When C14H22N2NiO4S4 (P-1) is calculated with r2SCAN+rVV10, the principal EFG component Vzz at the N site is -2.36 ×10²¹ V/m², the η of the EFG at N is 0.66, the magnitude of the N quadrupole coupling constant is 1.17 MHz, the highest ν_NQR(N) is 1.07 MHz, the principal EFG component Vzz at the Ni site is -12.3 ×10²¹ V/m² and the η of the EFG at Ni is 0.05.